r²SCAN predicts that an In atom (neighbours O at 2.07, 2.10, 2.14, 2.19 and 2.27 Å; nearest metal Zn at 3.02 Å; 4.21 Å from the defect) at an O vacancy (charge +1; the missing O was bonded to 1 In, 1 Ga and 1 Zn; nearest metals In at 1.8 Å, Ga at 2.2 Å, Zn at 2.2 Å, Zn at 2.8 Å and Ga at 3.0 Å) in amorphous InGaZnO4 (cooled at 3 K/ps) (remark: a learned potential made the glass; it may ionize in a larger cell; this form is never the stable one in HSE06) has an atomic s spin population ρ_s in the PAW sphere of 0.005 electrons, a p-orbital spin population in the atom's PAW sphere of 0.001 electrons and an on-site d spin population (PAW sphere) of 0.000 electrons.